DFT results

* monoclinic P21/c ZrO2 with 6.25% cation-site Sc doping and 1.56% of O sites vacant for charge compensation, clamped to the polar phase's (111) plane at +2% biaxial strain, in its own lowest orientation, one quasi-random Zr30Sc2O63 cell: HSE06 on r²SCAN+rVV10 geometries (remark: not checked against measurements) calculated Eg (counting any defect levels) 5.01 eV